DFT results

1. amorphous InGaZnO4, H atom (neighbours In at 1.89 Å (which has 4 O), In at 1.98 Å (5 O); nearest O at 2.65 and 2.82 Å) at an O vacancy holding two H (charge 0; as two H on metals; the missing O was bonded to 2 In and 1 Zn; nearest metals In at 2.0 Å, In at 2.4 Å, Zn at 3.2 Å, Ga at 3.3 Å and Ga at 3.6 Å): LAK on r2SCAN geometries (remark: such values missed their lab check, which had only other elements; a learned potential made the glass) ²H quadrupole coupling constant C_Q 0.037 MHz, quadrupolar asymmetry 0.74
2. amorphous SiO2 with 4.1 OH per 100 Å² of surface, reaction [C2H3O2]* + MoO2Cl2 → Cl* + [C2H3O2]MoO2Cl at a full inhibitor layer of acetic acid (bound by AcOH + OH* → C2H3O2* + H2O; 3.4 per nm²), less one molecule per cell,, supercell area of 1.45 nm²: r2SCAN+rVV10 (remark: one patch of a glass that a learned potential made; the slab has a lower form) Mo–O distance between the reacting atoms in the transition state 3.48 angstrom, Cl–Si distance between the reacting atoms in the transition state 2.19 angstrom, Mo–Cl distance between the reacting atoms in the transition state 2.80 angstrom, O–Si distance between the reacting atoms in the transition state 2.03 angstrom
3. amorphous Al2O3 with 7.2 OH per 100 Å² of surface, reaction Mo(C6H6)2 → Mo(C6H6)* + C6H6 at a full inhibitor layer of acetylacetone (enol) (bound by Hacac + OH* → C5H7O2* + H2O; 3.6 per nm²), less one molecule per cell,, 1.11 nm² supercell, gas pressure 10 Pa: transition-state theory on rev-vdW-DF2//r2SCAN+rVV10 (remark: not checked against measurements; a lower path may exist; from a constrained structure, not a true saddle; one patch of a glass that a learned potential made; the constraint may raise the top; the slab has a lower form; the true top may be higher; with estimated vibrations) base-10 logarithm of the unimolecular rate constant from the adsorbed state in s⁻¹ at 250 °C -10.3
4. Si(100)-(2×1), with one Cl on each dimer atom, etch step (*Ge)2SiCl2 + Cl2(g) → (*Ge)SiCl3 + *GeCl (Cl2 breaking the Si-Ge back bond; once the site has reacted with 1 Cl2; Ge in place of three of the site's Si neighbours), 1.18 nm² cell: r2SCAN+rVV10 (remark: this method missed its lab check on barriers; a lower path may exist; includes the strain of a crowded layer) activation energy from the adsorbed state 0.62 eV, apparent activation barrier relative to the separated reactants 0.39 eV, activation energy of the reverse reaction 2.93 eV, overall barrier (largest rise from any state to a later one) 0.62 eV
5. clean ruthenium (0001) surface, bis(ethylcyclopentadienyl)ruthenium adsorbed on a full inhibitor layer of trichloro(propyl)silane (bound by Si(nPr)Cl3 → SiC3H7Cl* + 2 Cl*; 1.3 per nm²), supercell area of 1.57 nm²: r2SCAN+rVV10 minimum C(molecule)–Ru(surface) distance 2.35 angstrom, precursor Ru height above the top non-hydrogen atom of the undisturbed layer -1.5 angstrom, total Bader charge of the adsorbed molecule 0.05 e
6. 4H-silicon carbide, Ir interstitial, energetically preferred configuration in each charge state: DD-r2SCAN (remark: not checked against measurements) minimum principal component of the elastic dipole tensor for q = 0 (positive = expansive) 25.6 eV, second-largest principal component of the elastic dipole tensor for charge state 0 (positive if the defect expands the lattice) 29.2 eV, maximum eigenvalue of the elastic dipole tensor Pij for q = 0 (positive = expansive) 38.6 eV
7. freestanding HfO2 membrane with (001) faces and 6 cation layers, derived from the polar oIII polymorph (Pca2_1), polar axis ∥ c, H2O adsorbed on both sides (3 per side per 26 Å² cell), the positive side losing 1 H⁺ per cell to the negative side: PBEsol on r2SCAN+rVV10 geometries (remark: not checked against measurements; rough, as the bare film leaves this phase) cumulative H2O adsorption energy per cell on the initially bare film (negative if energetically favoured) -7.053 eV
8. N2H4* dissociation to NH2NH* + H* on F/Mo(110) with 10.7 F atoms/nm², A = 1.12 nm²: r2SCAN+rVV10//rev-vdW-DF2 (remark: not checked against measurements; the layer has a lower arrangement that the search missed) surface reaction energy ΔE, each adsorbate in its own cell -0.82 eV
9. amorphous Si3N4 with 4.3 NH2 and 4.3 NH per nm², reaction N-H* + Si2H6 → N-SiH3* + SiH4, 1.16 nm² cell: r2SCAN+rVV10 (remark: this method missed its lab check on barriers; a lower path may exist; its edge-sharing tetrahedra may be unusually reactive; one patch of a glass that a learned potential made; the slab has a lower form) activation barrier from the adsorbed state 1.41 eV, ΔETS (vs. separated reactants) 0.92 eV
10. the reaction (CH3)3CNH2* → CH3C(CH3)CH3* + NH2* on N/Ti-terminated TiN(100): rev-vdW-DF2 transition-state C–N bond length for the bond being broken 2.49 angstrom, modulus of the imaginary harmonic frequency of the transition structure on a rigid slab 219 cm^-1, total net Bader charge of the adsorbed species in the TS geometry -0.45 e, zero-point vibrational energy correction to the forward reaction barrier -0.22 eV